Simulation summary

| Formula | Symmetry | Case | Theory | Elastic strain energy [meV/atom] | Average in-plane normal stress (+ tensile, − compressive) [GPa] |
|---|---|---|---|---|---|
| Al4Se4TeS | Pmm2 | -1.5% biaxial strain in the (100) plane | DFT-PBEsol | 2.520 | -0.942 |
| trigonal InGa2Al3N6 (indium gallium aluminum nitride) | P3m1, #156 | (0001) biaxial strain, ε = -2.25% | DFT-PBEsol | 15.17 | -9.525 |